Computed values

Compound	Space group	Case	Functional	Result
tetragonal S3 Se2 Te1 Zn6	P-4m2	-	Stillinger-Weber (force field)	shear modulus (Hill average) 35.20 GPa; Young's modulus (Hill average) 93.32 GPa; elastic constant C11 144.6 GPa; elastic constant C12 58.26 GPa; elastic constant C13 70.47 GPa; elastic constant C33 116.5 GPa
orthorhombic Ca1 La1 Zn4	Imm2	-	HSE06	volume 22.5 Å³ per atom
monoclinic B1 S3 Sc1	C2/m	-	r2SCAN	calculated smallest direct gap 1.716 eV
orthorhombic C3 Ge8 Sn1	Pmm2	-	r2SCAN	lowest optical phonon at the zone centre (negative if imaginary) -658.0 cm⁻¹
Mg2Cd2SeTe3	Amm2	-	LDA	volume 31.4 Å³ per atom
Li2MgHgN2	R3m	-	PET-OMat-S (machine-learned potential)	bulk modulus 84 GPa
La3YIn4S12	Pm	-	PBEsol	static dielectric constant 24.5
chalcopyrite-type CuPN2	-	+1.6% strain applied along the [001] axis	AM05	calculated smallest direct gap 2.000 eV